First-principles data

Rb$_6$OPo$_2$ (P$\bar{3}$m1) / MS-B86bl (remark: doubtful) / hole mass (harmonic mean over directions) 1.582 m_e
CaCd2Zn2Te5 (R3m) / DFT-r2SCAN / hole mass (harmonic mean over directions) 0.419 m_e
Rb$_2$H$_2$SSe (Pm) / DFT-PBEsol / hole mass (harmonic mean over directions) 0.934 m_e
ScVO4 (P2/c) / HLE17 (remark: doubtful) / hole mass (harmonic mean over directions) 1.645 m_e
SrPb2F6 (Immm) / DFT-PBEsol (remark: doubtful) / hole mass (harmonic mean over directions) 2.920 m_e
AgSnSeF (P4/nmm) / DFT (LDA) / hole mass (harmonic mean over directions) 0.455 m_e
Cu$_2$HfS$_3$ (P2$_1$/m) / DFT-r2SCAN / hole mass (harmonic mean over directions) 0.567 m_e
In$_6$Te$_3$Se$_2$S (P1) / optB86b-vdW / hole mass (harmonic mean over directions) 0.236 m_e
Ga2Sb2TeS3Se2 (P1) / MGGAC (remark: doubtful) / hole mass (harmonic mean over directions) 0.793 m_e
ZnCdSb$_4$ (Pc) / DFT (LDA) / hole mass (harmonic mean over directions) 0.292 m_e / shear modulus (Hill average) 20.72 GPa / Young's modulus (Hill average) 53.90 GPa / highest zone-centre vibration of the computed cell 210.3 cm⁻¹ / energy of mixing from ZnSb2 and CdSb2 in the Pna21 structure 5.469 meV/atom / Poisson's ratio (Hill average) 0.301
Al$_2$S$_2$Se (I4$_1$md) / DFT-r2SCAN / hole mass (harmonic mean over directions) 1.922 m_e
CdAl4Sb4Te (R3m) / LAK / hole mass (harmonic mean over directions) 0.224 m_e